{"compound": "Rb2P2S6", "space_group": "Immm", "method": "r2SCAN+rVV10", "average phonon frequency of the Rb atoms [cm-1]": 69, "average phonon frequency of the P atoms [cm-1]": 403, "average phonon frequency of the S atoms [cm-1]": 231}
{"compound": "rhombohedral Y₂CSe", "space_group": "R3m, No. 160", "method": "DFT-r2SCAN", "average phonon frequency of the Y atoms [cm-1]": 161, "average phonon frequency of the C atoms [cm-1]": 397, "average phonon frequency of the Se atoms [cm-1]": 146}
{"compound": "Cu2FeInSe4", "space_group": "I-42m", "method": "DFT-r2SCAN", "mean phonon frequency [cm-1]": 146, "Debye temperature from the first moment of the phonon density of states [K]": 279, "width of the largest phonon bandgap [cm-1]": 25, "energy of zero-point lattice vibrations [meV atom⁻¹]": 27.1, "constant-volume specific heat capacity at 298 K [J g⁻¹ K⁻¹]": 0.310}
{"compound": "BiCuOSe", "space_group": "P4/nmm", "method": "DFT-r2SCAN", "average phonon frequency of the Bi atoms [cm-1]": 88, "average phonon frequency of the Cu atoms [cm-1]": 93, "average phonon frequency of the O atoms [cm-1]": 347, "average phonon frequency of the Se atoms [cm-1]": 131}
{"compound": "tetragonal Mo₂LaSrO₈", "space_group": "I-4, No. 82", "method": "r2SCAN+U", "average phonon frequency of the Sr atoms [cm-1]": 140, "average phonon frequency of the La atoms [cm-1]": 131, "average phonon frequency of the Mo atoms [cm-1]": 263, "average phonon frequency of the O atoms [cm-1]": 415}
{"compound": "SrNiSi2O6", "space_group": "C2/c", "method": "r2SCAN+U", "average phonon frequency of the Sr atoms [cm-1]": 147, "average phonon frequency of the Ni atoms [cm-1]": 216, "average phonon frequency of the Si atoms [cm-1]": 583, "average phonon frequency of the O atoms [cm-1]": 507}
{"compound": "CsCu3O2", "space_group": "P-3m1", "method": "DFT-r2SCAN", "average phonon frequency of the Cs atoms [cm-1]": 48, "average phonon frequency of the Cu atoms [cm-1]": 175, "average phonon frequency of the O atoms [cm-1]": 461}
{"compound": "triclinic CuSb₂F₁₂", "space_group": "P-1, No. 2", "method": "r2SCAN+rVV10", "average phonon frequency of the Cu atoms [cm-1]": 208, "average phonon frequency of the Sb atoms [cm-1]": 242, "average phonon frequency of the F atoms [cm-1]": 327}
{"compound": "MgHgSe2", "space_group": "P1", "method": "r2SCAN+rVV10", "average phonon frequency of the Mg atoms [cm-1]": 233, "average phonon frequency of the Hg atoms [cm-1]": 61, "average phonon frequency of the Se atoms [cm-1]": 136}
{"compound": "CrNb2O6", "space_group": "P42/mnm", "method": "r2SCAN+U", "mean phonon frequency [cm-1]": 370, "Debye temperature from the first moment of the phonon density of states [K]": 709, "width of the largest phonon bandgap [cm-1]": 0, "energy of zero-point lattice vibrations [meV atom⁻¹]": 68.7, "constant-volume specific heat capacity at 298 K [J g⁻¹ K⁻¹]": 0.509}
{"compound": "RuP3", "space_group": "P-1", "method": "DFT-r2SCAN", "average phonon frequency of the Ru atoms [cm-1]": 226, "average phonon frequency of the P atoms [cm-1]": 358}
{"compound": "monoclinic Sr₂MgB₂O₆", "space_group": "C2/m, No. 12", "method": "DFT-r2SCAN", "average phonon frequency of the Sr atoms [cm-1]": 141, "average phonon frequency of the Mg atoms [cm-1]": 323, "average phonon frequency of the B atoms [cm-1]": 906, "average phonon frequency of the O atoms [cm-1]": 474}
{"compound": "thenardite (Na₂SO₄)", "space_group": "Fddd, No. 70", "method": "DFT-r2SCAN", "average phonon frequency of the Na atoms [cm-1]": 186, "average phonon frequency of the S atoms [cm-1]": 683, "average phonon frequency of the O atoms [cm-1]": 498}
{"compound": "Rb2Th2S5", "space_group": "Cmce", "method": "r2SCAN+rVV10", "average phonon frequency of the Rb atoms [cm-1]": 82, "average phonon frequency of the Th atoms [cm-1]": 95, "average phonon frequency of the S atoms [cm-1]": 214}
{"compound": "Ag6TiF12", "space_group": "R-3", "method": "DFT-r2SCAN", "average phonon frequency of the Ag atoms [cm-1]": 99, "average phonon frequency of the Ti atoms [cm-1]": 338, "average phonon frequency of the F atoms [cm-1]": 226}
{"compound": "cubic CuCl", "space_group": "Pa-3, No. 205", "method": "DFT-r2SCAN", "average phonon frequency of the Cu atoms [cm-1]": 99, "average phonon frequency of the Cl atoms [cm-1]": 189}
{"compound": "orthorhombic Mn₃Ge", "space_group": "Pmmn, No. 59", "method": "DFT-r2SCAN", "average phonon frequency of the Mn atoms [cm-1]": 179, "average phonon frequency of the Ge atoms [cm-1]": 166}
{"compound": "monoclinic InZnGeAs₃", "space_group": "Cm, No. 8", "method": "r2SCAN+rVV10", "average phonon frequency of the Zn atoms [cm-1]": 151, "average phonon frequency of the In atoms [cm-1]": 124, "average phonon frequency of the Ge atoms [cm-1]": 185, "average phonon frequency of the As atoms [cm-1]": 177}
{"compound": "cubic MgSr", "space_group": "Pm-3m, No. 221", "method": "DFT-r2SCAN", "average phonon frequency of the Sr atoms [cm-1]": 84, "average phonon frequency of the Mg atoms [cm-1]": 135}
{"compound": "1T-PtTe₂", "method": "r2SCAN+rVV10", "average phonon frequency of the Pt atoms [cm-1]": 121, "average phonon frequency of the Te atoms [cm-1]": 123}
{"compound": "monoclinic Sc₄Se₅S", "space_group": "C2/m, No. 12", "method": "DFT-r2SCAN", "average phonon frequency of the Sc atoms [cm-1]": 194, "average phonon frequency of the Se atoms [cm-1]": 139, "average phonon frequency of the S atoms [cm-1]": 212}
{"compound": "monoclinic FeCa₄O₅", "space_group": "C2/m, No. 12", "method": "r2SCAN+U", "average phonon frequency of the Ca atoms [cm-1]": 247, "average phonon frequency of the Fe atoms [cm-1]": 161, "average phonon frequency of the O atoms [cm-1]": 353}
{"compound": "MgCrF4", "space_group": "C2/c", "method": "r2SCAN+U", "average phonon frequency of the Mg atoms [cm-1]": 338, "average phonon frequency of the Cr atoms [cm-1]": 234, "average phonon frequency of the F atoms [cm-1]": 302}
{"compound": "rhombohedral Mg₃B₇O₁₃F", "space_group": "R3c, No. 161", "method": "DFT-r2SCAN", "average phonon frequency of the Mg atoms [cm-1]": 304, "average phonon frequency of the B atoms [cm-1]": 885, "average phonon frequency of the O atoms [cm-1]": 613, "average phonon frequency of the F atoms [cm-1]": 254}
{"compound": "monoclinic Sb₂Te₃", "space_group": "C2/m, No. 12", "method": "r2SCAN+rVV10", "average phonon frequency of the Sb atoms [cm-1]": 94, "average phonon frequency of the Te atoms [cm-1]": 90}
{"compound": "monoclinic Ti₂ScO₅", "space_group": "Cc, No. 9", "method": "r2SCAN+U", "average phonon frequency of the Sc atoms [cm-1]": 272, "average phonon frequency of the Ti atoms [cm-1]": 300, "average phonon frequency of the O atoms [cm-1]": 428}
{"compound": "monoclinic Na₂FeSO₄F₃", "space_group": "P2₁/m, No. 11", "method": "r2SCAN+U", "average phonon frequency of the Na atoms [cm-1]": 164, "average phonon frequency of the Fe atoms [cm-1]": 274, "average phonon frequency of the S atoms [cm-1]": 680, "average phonon frequency of the O atoms [cm-1]": 502, "average phonon frequency of the F atoms [cm-1]": 289}
{"compound": "monoclinic Cd₃Te₂Se", "space_group": "Cc, No. 9", "method": "r2SCAN+rVV10", "average phonon frequency of the Cd atoms [cm-1]": 96, "average phonon frequency of the Te atoms [cm-1]": 109, "average phonon frequency of the Se atoms [cm-1]": 145}
{"compound": "orthorhombic GaV₃N", "space_group": "Cmcm, No. 63", "method": "DFT-r2SCAN", "average phonon frequency of the V atoms [cm-1]": 243, "average phonon frequency of the Ga atoms [cm-1]": 198, "average phonon frequency of the N atoms [cm-1]": 562}
{"compound": "cubic ZnN₂O₆", "space_group": "Pa-3, No. 205", "method": "DFT-r2SCAN", "average phonon frequency of the Zn atoms [cm-1]": 146, "average phonon frequency of the N atoms [cm-1]": 949, "average phonon frequency of the O atoms [cm-1]": 498}
{"compound": "Ba3(BO3)As", "space_group": "P63/mmc", "method": "DFT-r2SCAN", "average phonon frequency of the Ba atoms [cm-1]": 91, "average phonon frequency of the B atoms [cm-1]": 867, "average phonon frequency of the As atoms [cm-1]": 105, "average phonon frequency of the O atoms [cm-1]": 427}
{"compound": "hexagonal SrOHCl", "space_group": "P6₃mc, No. 186", "method": "DFT-r2SCAN", "average phonon frequency of the Sr atoms [cm-1]": 126, "average phonon frequency of the O atoms [cm-1]": 353, "average phonon frequency of the H atoms [cm-1]": 1600, "average phonon frequency of the Cl atoms [cm-1]": 140}